{"compound": "Ti2Nb", "space_group": "Cmcm", "method": "HSEsol+SOC", "remark": "doubtful: the k-mesh, or the interpolation on it, may be too coarse", "DOS near EF (about ±0.2 eV) [states/eV per atom]": 0.774}
{"compound": "MoCu4", "space_group": "I4/m", "method": "DFT-LDA", "DOS near EF (about ±0.2 eV) [states/eV per atom]": 0.833}
{"compound": "Hf3C2O", "space_group": "P-3m1", "method": "DFT (PBEsol)", "DOS near EF (about ±0.2 eV) [states/eV per atom]": 0.290, "shear modulus (VRH average) [GPa]": 136.7, "E_VRH [GPa]": 341.1, "elastic constant C11 [GPa]": 430.0, "elastic constant C12 [GPa]": 137.7, "elastic constant C13 [GPa]": 129.9}
{"compound": "Ba2SrMg", "space_group": "P4/mmm", "system": "on the lattice of Ba2SrZn", "method": "r²SCAN+D3(BJ)", "DOS near EF (about ±0.2 eV) [states/eV per atom]": 1.194}